Within r²SCAN+rVV10, antipolar orthorhombic (Pbca) HfO2 with Si on 6.25% of the cation sites and Sn on 6.25% of the cation sites (stress-free, one quasi-random Hf28Si2Sn2O64 cell) is found to have an average Bader charge of Si of 3.27 e, an average Bader charge of Hf of 2.73 e, an average Bader charge of Sn of 2.60 e and an average Bader charge of O of -1.38 e.